First-principles data

1. amorphous InGaZnO4 of low density (5.24 g/cm³), O atom (bonded to 3 In and 1 Zn; 3.85 Å from the defect) at interstitial H (charge -1; as a hydroxyl; nearest metals Ga at 2.3 Å, Zn at 2.6 Å, Ga at 2.7 Å, Ga at 3.0 Å and In at 3.6 Å): r2SCAN (remark: not checked against measurements; a learned potential made the glass; metals trap two of the electrons, and in HSE06 such forms are almost never as stable as charge +1; without the cell's charged background, about 0.2 eV higher per unit of positive charge; with the core hole its sign may differ) ΔE$_{B}$(O 1s, initial state) with respect to the pristine-film O average 0.10 eV, initial-state O 1s core-level binding energy shift relative to the same atom in the defect-free structure 0.16 eV